formula; symmetry; system; theory; remark; result
hydroxylated monoclinic ZrO2(-111), with 4.5 bridging OH per nm²; -; "N atom (bonded to H, C and Si; accepting an H bond from O) of intact adsorbed SiH2(NHtBu)2, coverage 0.75 per nm²"; PBEsol ΔSCF on r2SCAN+rVV10 geometries; "its lab check passed, but had no case like this; a bond of the surface opens"; N 1s binding energy (referenced to the vacuum level of the adsorbate-free surface, calibrated to one measured line) 402.94 eV
CdTe (cadmium(II) telluride); -; defect pair of a cadmium vacancy and substitutional indium on the cadmium site, charge state -1; r2SCAN meta-GGA; -; "QTAIM charge of a single Te atom 1.4 Å away from the defect centre -0.50 e; 2-atom average of the Te net atomic charge (Bader) at 3.4 Å from the defect center -0.52 e; 2-atom average of the Te net atomic charge (Bader) at 3.7 Å from the defect center -0.61 e; 2-atom average of the Cd net atomic charge (Bader) at 3.9 Å from the defect center 0.59 e; 2-atom average of the Cd net atomic charge (Bader) at 4.0 Å from the defect center 0.58 e; QTAIM charge of a single Te atom 4.6 Å away from the defect centre -0.53 e"
GaAs (gallium monoarsenide); -; substitutional zirconium on the gallium site, charge 0, spin 1/2, about D2 symmetry, nucleus: Ga with 4 As at 2.44 to 2.45 Å, 8.04 Å from the atom with the most spin, mean of 4 alike; PBEsol on HSE06 geometries; the isotropic part lacks core polarization; "gallium-69 contact hyperfine constant 8.81 MHz; dipolar hyperfine coupling T(⁶⁹Ga) (A∥ = A_iso + 2T) 0.31 MHz"
Cu_Si in Ti5Si3(0001) (top surface layer, Si/Ti-terminated); -; -; rev-vdW-DF2; -; "Cu height above the topmost atoms of the clean surface 0.07 angstrom; distance of Cu from the ideal lattice position 0.15 angstrom; shortest Cu–Ti distance 2.49 angstrom; Bader charge of the copper atom -0.94 e; largest shift in a host atom's position 0.31 angstrom"
Si dangling bond (backed by one Ge, one O and one Si) with Sb in place of the Si near the interface of HfO2/SiO2 on Si0.5Ge0.5(001) strained to Si; -; d = 0.6 Å into Si0.5Ge0.5, measured from interface 1 (SiO2 on the upper (001) face of Si0.5Ge0.5); r2SCAN meta-GGA; "one site in one model; not checked against measurements"; passivation reaction energy (negative if exothermic) exchanging atoms with rhombohedral Sb and Si (Fermi level at mid-gap of Si0.5Ge0.5) 0.16 eV
otherwise uncovered (10-10) surface of AlN; -; reaction H* + H* → H2(g) (recombinative desorption) at two top atoms that face each other across a trough (Al-H and N-H), 1.23 nm² simulation cell; rev-vdW-DF2//r2SCAN+rVV10; not checked against measurements; "reaction energy including product desorption 1.26 eV; energy change of reaction up to the adsorbed products 1.04 eV; desorption energy of the gaseous product 0.21 eV"
loss of one H atom from adsorbed CH3CH(CH3)OH to the Pt(111) surface, leaving CH3CH(CH3)O* and H*; -; -; harmonic transition-state theory on optB88-vdW//rev-vdW-DF2; the same calculation in rev-vdW-DF2 missed its lab check on barriers; "log10(k1/s⁻¹), forward step, T = 200 °C 5.0; log10(k1/s⁻¹), forward step, T = 300 °C 6.3; log10(k1/s⁻¹), forward step, T = 400 °C 7.1; log10 of the reverse reaction rate per site in s⁻¹ at unit coverages and 300 °C 9.7; base-10 logarithm of the reactive sticking coefficient at 300 °C -3.5"
ordered Mg0.75Cd0.25Te; P-43m; hydrogen interstitial defect, alloy with ordered site occupancies; HSE06 hybrid DFT; -; "minimum H–Te interatomic distance in charge state +1 1.68 angstrom; minimum H–Mg interatomic distance in charge state -1 2.04 angstrom"